According to DFT (PBE), AuInS2 in P3m1, #156 has a cell volume per atom of 26.4 Å3/atom.
At the rigid-ion Morse (force field) level, LiNbO3-type MgSnO3 shows a cell volume per atom of 11.2 Å3/atom.
According to DFT (PBE), Cr2WMoN4 in P3m1, #156 (+2.4% biaxial strain in the (0001) plane) has a cell volume per atom of 9.5 Å3/atom.
According to PW91, Si2GeO6 in C222 has a cell volume per atom of 14.9 Å3/atom.